First-principles data

Task: estimate the DFT (PBE) result for Ta4C3N (space group Fmm2, orthorhombic) (+2.25% [100]/[010] shear strain).
Answer: density of states at the Fermi level 0.614 states/eV per atom and shear stress 2.636 GPa

Task: estimate the r2SCAN meta-GGA result for BeZn3S4 (space group P3m1) (-2% biaxial strain in the (11-20) plane).
Answer: mean electron effective mass 0.24 m_e

Task: estimate the DFT (PBE) result for HfO2 (space group P42/nmc) (+3% uniaxial strain along [100]).
Answer: energy relative to the unstrained cell 6.220 meV/atom and uniaxial stress, positive in tension 5.793 GPa

Q: What does DFT (PBEsol) give for GeSiC2 (space group P3m1, trigonal)?
A: The volume is 11.2 Å³/atom.

Task: estimate the DFT (PBEsol) result for Au7Ag (space group Pmmm) (-0.75% uniaxial strain along [001]).
Answer: longest distance from Ag to its first shell of neighbours 2.904 Å

Q: What does MACE-MPA-0 (machine-learned potential) give for Sn2SSe (space group R-3m, rhombohedral)?
A: The lowest optical phonon at the zone centre (negative if imaginary) is 15.33 cm⁻¹.

Q: What does PET-OMat-S+D3(BJ) (machine-learned potential) give for HgClI (space group P-4m2, tetragonal)?
A: The lowest optical phonon at the zone centre (negative if imaginary) is 11.43 cm⁻¹.

Q: What does EAM (force field) give for PtNiCu (space group P3m1, trigonal)?
A: The bulk modulus is 165 GPa.

Q: What does DFT (PBEsol) give for 2H-LiNbS2?
A: The lowest optical phonon at the zone centre (negative if imaginary) is 61.71 cm⁻¹.

Q: What does DFT (PBEsol) give for NbW2 (space group I4/mmm, tetragonal) ((001) biaxial strain, ε = +0.8%)?
A: The density of states within about 0.2 eV of the Fermi level is 0.420 states/eV per atom.

Task: estimate the PBE+D3(BJ) result for zinc monoxide (space group P6_3/mmc, hexagonal).
Answer: density 4.758 g/cm³, mean distance to the nearest neighbour 1.888 Å, lattice constant a 3.270 Å, lattice constant c 6.134 Å and shortest distance from Zn to another atom 1.888 Å
As measured, ZnO (zincite, P63mc) has a density of 5.6 g/cm³ (synthetic).

Task: estimate the HSEsol result for PbMgSSe (space group Pm, monoclinic).
Answer: computed band gap 0.31 eV

Task: estimate the GLLB-SC result for TiGeSiO6 (space group P2, monoclinic) (uniaxial strain ∥ [010]: -1%).
Answer: computed smallest direct gap 6.934 eV

Q: What does r2SCAN+D3(BJ) give for Mo4SSeTe6 (space group Pm, monoclinic)?
A: The computed smallest direct gap is 0.715 eV.

Q: What does DFT (PBEsol) give for CdCrSSe (space group R3m, rhombohedral)?
A: The formation energy is -0.40 eV/atom.

Q: What does GLLB-SC give for half-Heusler HfPtGe?
A: The hole mass (harmonic mean over directions) is 0.310 m_e.

Q: What does DFT (PBE) give for Mg2Co3Ga9 (space group Cmcm, orthorhombic)?
A: The largest spin moment on one atom is 0.000 μB.

Q: What does rev-vdW-DF2 give for TiZrCN (space group R3m, rhombohedral) (remark: doubtful: it includes the strain energy of another functional's geometry)?
A: The formation energy is -1.47 eV/atom.

Task: estimate the r2SCAN meta-GGA result for InSc3Al2N6 (space group P3m1, trigonal).
Answer: computed band gap 2.49 eV

Q: What does r2SCAN meta-GGA give for PbZn2SeTe2 (space group Imm2)?
A: The formation energy is -0.48 eV/atom.

Q: What does HSE06@PBE give for Zr3Si3N8 (space group Pm, monoclinic)?
A: The computed band gap is 3.28 eV.

Task: estimate the DFT-LDA result for HfVSe4 (space group Cmmm, orthorhombic).
Answer: density of states within about 0.2 eV of the Fermi level 0.672 states/eV per atom, spin polarisation near the Fermi level 81.42 % and largest spin moment on one atom 1.145 μB

Q: What does DFT-LDA give for Ga2AlAs3 (space group Imm2)?
A: The volume is 22.5 Å³/atom.

Task: estimate the DFT (PBEsol) result for RbF (space group F-43m).
Answer: bulk modulus 20 GPa
In the lab, RbF (Fm-3m) shows a bulk modulus of 28 GPa (adiabatic).

Q: What does DFT (PBE) give for Na5Cl4I (space group P4/mmm)?
A: The lowest optical phonon at the zone centre (negative if imaginary) is -43.88 cm⁻¹.

Task: estimate the EAM (force field) result for PtCu3Al (space group R3m).
Answer: shear modulus (Hill average) 30.44 GPa, Young's modulus (Hill average) 83.32 GPa, elastic constant C11 168.3 GPa, elastic constant C12 90.95 GPa, elastic constant C13 64.73 GPa and elastic constant C33 174.2 GPa

Q: What does GFN1-xTB (tight binding) give for In7AlN8 (space group Cm, monoclinic)?
A: The bulk modulus is 79 GPa.

Q: What does rev-vdW-DF2 give for Ge4SSeTe2 (space group Pm, monoclinic) (pressure: 1.5 GPa)?
A: The volume is 24.2 Å³/atom.

Task: estimate the PBE+U result for RbK2V3O8 (space group P-3m1, trigonal).
Answer: net magnetic moment 0.00 μB/atom

Q: What does PET-OMat-S+D3(BJ) (machine-learned potential) give for zinc silicon nitride (space group R3m, rhombohedral)?
A: The elastic constant C44 is 77.03 GPa.

Q: What does PBE+U give for Ni3PO4F3 (space group R3, rhombohedral)?
A: The largest spin moment on one atom is 1.810 μB.

Q: What does DFT (PBE) give for cubic perovskite strontium titanium trioxide ((111) biaxial strain, ε = +1%)?
A: The energy relative to the unstrained cell is 2.435 meV/atom and the mean in-plane stress, positive in tension is 3.417 GPa.